{"formula": "BAs", "sg": "#216", "case": "30° Shockley partials, Burgers vector 1/6⟨112⟩, line along ⟨110⟩, glide plane (111), core structure: shuffle set, without the glide set's core column, dipole array with cores 16 Å apart", "xc": "r2SCAN", "remark": "not checked against measurements", "smallest B-As bond distance at the B core [Å]": 2.01, "largest B–As bond distance at the B core [Å]": 2.15}